Calculated properties

Formula	Symmetry	Case	Method	Remark	Result
SiGe (Ge fraction 0.25)/SiGe (Ge fraction 0.90625), (001) orientation, at the in-plane lattice constant of Si0.75Ge0.25	-	-	HSE06+SOC	-	conduction band step from the first layer to the second layer 0.299 eV; valence band step from the second layer to the first layer -0.685 eV; calculated band gap of the first layer 1.02 eV; calculated band gap of the second layer 0.634 eV
tetragonal BiOCl (001)/TiO2 (112) [I41/amd] junction	-	-	r2SCAN+rVV10	-	work of separation W_sep 0.459 J/m2; d_min (film–substrate) 2.76 angstrom; interface dipole Δ -0.312 eV
orthorhombic SrGd2O4 (001)/orthorhombic ScAlN2 (110) [wurtzite (10-10)] heterostructure, coincidence cell 2	-	-	r2SCAN+rVV10 with HSE06 band edges	4f levels left out	valence band step from the substrate to the film -0.823 eV; conduction band step from the substrate to the film 0.0549 eV
hexagonal MnTe (11-20)/hexagonal CdS (11-20) junction, coincidence cell 2	-	-	r2SCAN+rVV10	-	work of separation W_sep 0.782 J/m2; d_min (film–substrate) 2.43 angstrom; interface dipole Δ 0.241 eV
hexagonal La (0001)/cubic BP (111)B junction	-	-	r2SCAN+rVV10	this method failed a lab check: work of separation	work of separation W_sep 3.24 J/m2
AlN/InAlN (In fraction 0.0625), (0001) orientation, at the in-plane lattice constant of GaN	-	-	HSE06+SOC	-	conduction band step from the first layer to the second layer -0.404 eV; calculated band gap of the first layer 5.08 eV; calculated band gap of the second layer 4.72 eV
Pm2YSi2	P4/mbm, tetragonal	(201)-oriented surface	DFT (r2SCAN)	-	workfunction 3.46 eV
orthorhombic InGaN2 (100) [wurtzite (11-20)]/monoclinic Al2O3 (100) junction	-	-	r2SCAN+rVV10	-	work of separation W_sep 0.815 J/m2; d_min (film–substrate) 2.03 angstrom; interface dipole Δ 0.224 eV